Simulation summary

With MACE-MPA-0 (machine-learned potential), we obtain for SnBa₆GeO₂ (space group Fm-3m, No. 225) (remark: doubtful: the cell and its end members may not have kept one structure) an excess enthalpy over a mechanical mixture of Pm-3m Ba₃SnO and Pm-3m Ba₃GeO of -0.971 meV atom⁻¹.